{"formula": "bond scission of adsorbed MoO₂Br that gives MoOBr* and O* on molybdenum (111)", "xc": "optB88-vdW//rev-vdW-DF2", "remark": "the same calculation in rev-vdW-DF2 missed its lab check", "activation barrier from the adsorbed reactant [eV]": 0.84}
{"formula": "CsCl-type YAl", "case": "structure optimized with r2SCAN", "xc": "r2SCAN + SOC", "product ρλ of resistivity and mean free path (constant mean free path) [×10⁻¹⁶ Ω m²]": 22.9}
{"formula": "the reaction AlH2(Cp)* → AlH2* + (Cp)* on Al-terminated γ-TiAl(110)", "xc": "rev-vdW-DF2", "remark": "this method puts whole depositions too far uphill; a bond is so stretched that an adsorbate may be little more than its pieces", "reaction energy (each species adsorbed separately) [eV]": 0.51}
{"formula": "(0001) surface of β-Si₃N₄ terminated by NH₂ (6.0 nm⁻²) and NH (6.0 nm⁻²)", "case": "etch step (*N)2(*NH)Si(OCH3) + HF(g) + H2O(g) → (*N)2SiF(OCH3)···*NH2 + H2O(g) (HF adding across the Si-N back bond (to *NH), with H2O as the proton's relay), 1.50 nm² surface cell", "xc": "HSE06-D3(BJ)//r2SCAN+rVV10", "calculated gap of the thin slab with its surface states (before the step) [eV]": 4.23, "highest occupied level of the slab (before the step, relative to vacuum) [eV]": -4.88, "lowest unoccupied level of the slab (before the step, relative to vacuum) [eV]": -0.65, "calculated gap of the thin slab with its surface states (after the step, with any gaseous product gone) [eV]": 4.18, "highest occupied level of the slab (after the step, with any gaseous product gone, relative to vacuum) [eV]": -4.93, "lowest unoccupied level of the slab (after the step, with any gaseous product gone, relative to vacuum) [eV]": -0.75}
{"formula": "gallium mononitride", "case": "antimony-on-gallium substitution, charge +1, spin 1/2, about C3v symmetry, nucleus: Ga with 4 N at 1.95 Å, 3.05 Å from the atom with the most spin", "xc": "r2SCAN on HSE06 geometries", "quadrupole coupling eQVzz/h of ⁶⁹Ga [MHz]": 1.60, "net spin on the atom (in its Voronoi cell) [electrons]": 0.002}
{"formula": "α-quartz SiO₂(0001) with a silanol number of 9.7 OH/nm² (all geminal)", "case": "etch step (*O)2SiF2 + CH3F(g) → (*O)SiF3 + *OCH3 (CH3F breaking the Si-O back bond), 1.44 nm² surface cell", "xc": "RPBE//r2SCAN+rVV10", "remark": "r2SCAN+rVV10 missed its lab check on barriers", "activation barrier (from the adsorbed state) [eV]": 3.85, "transition-state energy (relative to the separated reactants) [eV]": 3.76, "reverse barrier (from an intermediate) [eV]": 1.10}
{"formula": "removal of one bromine atom from an isolated TiBr₄ molecule to leave TiBr₃", "xc": "B2GP-PLYP-D3(BJ)//ωB97X-D3(BJ)", "remark": "not checked against measurements", "bond dissociation energy at 0 K [eV]": 3.55}
{"formula": "H_i near the a-Al₂O₃/a-In₃GaZn₂O₈ interface", "case": "3.2 Å deep in amorphous Al₂O₃ measured from interface 1, site bonded to 1 O for charge +1 and to 2 Al + 1 Zn for charge -1, Fermi level at the VBM of amorphous In₃GaZn₂O₈, H₂ molecules as reservoir", "xc": "DFT-HSE06", "remark": "one site in one model; not checked against measurements", "formation energy (charge +1) [eV]": -2.91, "formation energy (charge 0) [eV]": 2.58}
{"formula": "a-InGaO (In:Ga = 1:1)", "case": "O atom (bonded to 1 In and 2 Ga; 3.98 Å from the defect) at interstitial H (charge +1; as a hydroxyl; nearest metals Ga at 2.4 Å, In at 2.6 Å, In at 2.6 Å, In at 2.9 Å and In at 3.2 Å)", "xc": "DFT-r2SCAN", "remark": "not checked against measurements; a learned potential made the glass; without the cell's charged background, about 0.2 eV higher per unit of positive charge; with the core hole its sign may differ", "initial-state O 1s binding-energy shift (relative to its element's mean in the defect-free film) [eV]": 0.79, "initial-state O 1s binding-energy shift (relative to the same atom without the defect) [eV]": 0.01}
{"formula": "Cl_Se point defect in suspended monolayer GaSe", "xc": "rev-vdW-DF2", "remark": "not checked against measurements", "formation energy when neutral (from Cl2 gas and solid Se) [eV]": 0.68}
{"formula": "gas-phase reaction InMe2(SiH3) → InMe2 + SiH3", "xc": "r2SCAN-D4//PBE0-D3(BJ)", "remark": "not checked against measurements", "bond dissociation enthalpy at 298 K [kJ/mol]": 240.2}
{"formula": "Al substituting for Si at the (112)[1-10] symmetric tilt grain boundary in C11b MoSi2", "case": "1.22 solute atoms per nm²", "xc": "DFT-r2SCAN", "shortest Al-Si distance [Å]": 2.59, "shortest Al-Mo distance [Å]": 2.65, "Bader charge of the Al solute [e]": 1.90, "expansion normal to the boundary, relative to the clean one [Å]": 0.00}